DFT results

Ca4MgTe5 (space group R-3m, rhombohedral); r2SCAN+rVV10; Pugh ratio (K/G): 1.59; longitudinal speed of sound: 4.23 km s⁻¹; sound velocity v_T (shear mode): 2.47 km s⁻¹; average speed of sound: 2.74 km s⁻¹; Θ_D: 261 K; minimum lattice thermal conductivity: 0.52 W/m·K
Ba3ZnGa2 (space group Cmmm); DFT-r2SCAN (remark: metallic, and in good metals electrons carry most of the heat); Pugh ratio (K/G): 1.58; longitudinal speed of sound: 3.03 km s⁻¹; sound velocity v_T (shear mode): 1.78 km s⁻¹; average speed of sound: 1.97 km s⁻¹; Θ_D: 181 K; minimum lattice thermal conductivity: 0.35 W/m·K
Ba4Pb2Zn4B14O31 (space group P1, triclinic); DFT-r2SCAN; Pugh ratio (K/G): 1.97; longitudinal speed of sound: 4.59 km s⁻¹; sound velocity v_T (shear mode): 2.53 km s⁻¹; average speed of sound: 2.82 km s⁻¹; Θ_D: 362 K; minimum lattice thermal conductivity: 1.0 W/m·K
ScZrBi (space group I4/mmm); DFT-r2SCAN (remark: metallic, and in good metals electrons carry most of the heat); Pugh ratio (K/G): 2.27; longitudinal speed of sound: 4.01 km s⁻¹; sound velocity v_T (shear mode): 2.11 km s⁻¹; average speed of sound: 2.36 km s⁻¹; Θ_D: 243 K; minimum lattice thermal conductivity: 0.55 W/m·K